When the reaction [C2H3O2]* + Mo(C6H6)2 → [C2H3O2]Mo(C6H6)* + C6H6 at a full inhibitor layer of acetic acid (bound by AcOH + OH* → C2H3O2* + H2O; 3.4 per nm²) on amorphous SiO2 with 4.1 OH per nm² (1.45 nm² cell) is calculated with r²SCAN+rVV10 (remark: not checked against measurements; a structure isn't fully relaxed; from a constrained structure, not a true saddle; one patch of a glass that a learned potential made; the slab has a lower form), the ΔE‡ relative to the separated reactants is 1.36 eV.
When the reaction [C4H9S]* + MoO2(acac)2 → acac* + [C4H9S]MoO2(acac) (MoO2(acac)2 = bis(acetylacetonato)dioxomolybdenum) at a full inhibitor layer of butanethiol (bound by BuSH → C4H9S* + ½ H2; 5.9 per nm²), less one molecule per cell, on bare Mo(110) surface (surface cell area 1.54 nm²) is calculated with r²SCAN+rVV10 (remark: not checked against measurements; from a constrained structure, not a true saddle), the ΔE‡ relative to the separated reactants is 1.50 eV and the activation energy from the adsorbed state is 2.36 eV.
When the reaction O-[C6H11]* + MoO2Cl2 → O-MoO2Cl* + [C6H11]Cl at a full inhibitor layer of 3-hexyne (bound by hexyne + H* → C6H11*; 2.7 per nm²), less one molecule per cell, on model native oxide of Mo: a-MoO$_3$, 4.1 OH nm⁻² (surface cell area 1.46 nm²) is calculated with HSE06-D3(BJ)//r²SCAN+rVV10 (remark: not checked against measurements; an unconfirmed saddle; one patch of a glass that a learned potential made), the ΔE‡ relative to the separated reactants is 1.45 eV and the activation energy from the adsorbed state is 2.24 eV.
When the reaction O-H* + HfCp2Cl2 → O-Hf(C5H5)2Cl* + HCl (HfCp2Cl2 = dichlorobis(cyclopentadienyl)hafnium) at a full inhibitor layer of aniline (bound by aniline + OH* → C6H6N* + H2O; 4.2 per nm²), less one molecule per cell, on a-HfO$_2$ (6.7 OH/nm²) (surface cell area 1.19 nm²) is calculated with optB88-vdW//r²SCAN+rVV10 (remark: not checked against measurements; from a constrained structure, not a true saddle; one patch of a glass that a learned potential made), the ΔE‡ relative to the separated reactants is 0.57 eV, the activation energy from the adsorbed state is 1.68 eV and the TS energy on the inhibited surface relative to that on the uninhibited surface, each at its best site is 1.25 eV.
When the reaction O-[C3H7Cl2Si]* + MoCl5 → O-MoCl4* + [C3H7Cl2Si]Cl at a full inhibitor layer of trichloro(propyl)silane (bound by Si(nPr)Cl3 + H* → SiC3H7Cl2* + HCl; 2.7 per nm²), less one molecule per cell, on amorphous Al2O3 with 7.2 OH per nm² (1.11 nm² cell) is calculated with optB88-vdW//r²SCAN+rVV10 (remark: not checked against measurements; an unconfirmed saddle; one patch of a glass that a learned potential made; the slab has a lower form), the ΔE‡ relative to the separated reactants is 0.14 eV and the activation energy from the adsorbed state is 1.58 eV.
We ran rev-vdW-DF2//r²SCAN+rVV10 on the reaction HfCl4 → HfCl4* (between the inhibitors) at a full inhibitor layer of (dimethylamino)trimethylsilane (bound by SiMe3(NMe2) → SiC5H14N* + ½ H2; 2.0 per nm²) on bare W(110) surface (surface cell area 1.48 nm²) (remark: not checked against measurements; the inhibitors move aside, over an unknown barrier; the top may be a constrained point on the way into the layer) and found that its ΔE‡ relative to the separated reactants is 0.13 eV and its activation energy from the adsorbed state is 0.46 eV.
When the reaction Ru(dmbd)(CO)3 → Ru(dmbd)(CO)2* + CO* (Ru(dmbd)(CO)3 = tricarbonyl(2,3-dimethylbutadiene)ruthenium) at a full inhibitor layer of ethanol (bound by EtOH → C2H5O* + ½ H2; 6.7 per nm²), less one molecule per cell, on bare TiN(100) surface (surface cell area 1.78 nm²) is calculated with optB88-vdW//r²SCAN+rVV10 (remark: not checked against measurements), the ΔE‡ relative to the separated reactants is 1.17 eV, the TS energy on the inhibited surface relative to that on the uninhibited surface, each at its best site is 2.01 eV and the energy of the adsorbed products relative to the separated reactants is 0.15 eV.
We ran ωB97M-V//r²SCAN+rVV10 on the reaction Mo(MeCp)(CO)2(NO) → Mo(MeCp)(CO)(NO)* + CO (Mo(MeCp)(CO)2(NO) = dicarbonyl(methylcyclopentadienyl)(nitrosyl)molybdenum) at a full inhibitor layer of acetic acid (bound by AcOH + NH2* → C2H3O2* + NH3; 4.3 per nm²) on a-Si$_3$N$_4$ with 4.3 NH$_2$/nm² and 4.3 NH/nm² (surface cell area 1.16 nm²) (remark: not checked against measurements; an unconfirmed saddle; its edge-sharing tetrahedra may be unusually reactive; one patch of a glass that a learned potential made; the slab has a lower form) and found that its ΔE‡ relative to the separated reactants is 1.47 eV, its activation energy from the adsorbed state is 2.49 eV and its TS energy on the inhibited surface relative to that on the uninhibited surface, each at its best site is 1.28 eV.
When the reaction PH3(g) → PH2* + H* (dissociative adsorption; PH2 goes to the Si atom and H to the P atom) at the two atoms of one dimer (bare Si and bare P) on clean Si(001)-2×1 (2.36 nm² cell) is calculated with HSE06-D3(BJ)//r²SCAN+rVV10 (remark: r2SCAN+rVV10 missed its lab check on barriers; a lower path may exist; its electronic state is in doubt), the ΔE$_{TS}$ with reactants at infinite separation as reference is -0.14 eV and the reverse barrier is 1.43 eV.
We ran rev-vdW-DF2//r²SCAN+rVV10 on the reaction [C6H17NSi2]H* + Ru(EtCp)2 → [C6H17NSi2]Ru(EtCp)* + EtCpH (Ru(EtCp)2 = bis(ethylcyclopentadienyl)ruthenium) at a full inhibitor layer of hexamethyldisilazane (bound by SiMe3(NHSiMe3) → Si2C6H18N* + ½ H2; 1.9 per nm²), less one molecule per cell, on bare Ru(0001) (1.57 nm² cell) (remark: not checked against measurements; other bonds change too) and found that its ΔE‡ relative to the separated reactants is 1.63 eV, its energy of the adsorbed products relative to the separated reactants is 1.16 eV and its overall reaction energy, separated reactants to separated products is 2.15 eV.
When the reaction Ru(tmm)(CO)3 → Ru(tmm)(CO)2* + CO (Ru(tmm)(CO)3 = tricarbonyl(trimethylenemethane)ruthenium) at a full inhibitor layer of bis(dimethylamino)dimethylsilane (bound by SiMe2(NMe2)2 + H* → SiC4H12N* + C2H7N; 1.9 per nm²) on OH-terminated disordered RuO$_2$ layer on Ru(0001) at 3.8 OH/nm², modelling native ruthenium oxide (surface cell area 1.57 nm²) is calculated with optB88-vdW//r²SCAN+rVV10 (remark: not checked against measurements; a spectator ligand has slipped on or left its metal; from a constrained structure, not a true saddle; its electronic state is in doubt; one patch of a glass that a learned potential made; the constraint may raise the top; the true top may be higher), the ΔE‡ relative to the separated reactants is 2.07 eV, the activation energy from the adsorbed state is 2.81 eV and the TS energy on the inhibited surface relative to that on the uninhibited surface, each at its best site is 1.78 eV.
When the reaction C=C + H2O → C(OH)-CH of one molecule with one C=C bond in a-C:H (36 at.% H, C$_{96}$H$_{54}$) (at one 1.34 Å bond picked for a low transition state, with the attacked C bonded to 3 C, and the double bond's other C to 1 H and 2 C at angles of 116° and 128° to the bond) is calculated with r²SCAN+rVV10 (remark: barely checked against measurements; the glass is a bond-switching model; probably about 0.2 eV too low, to judge by coupled cluster on molecules), the ΔE‡ (relative to the separated gas molecule and glass) is 1.39 eV and the E$_a$ (from the molecule's lowest state next to the bond) is 1.80 eV.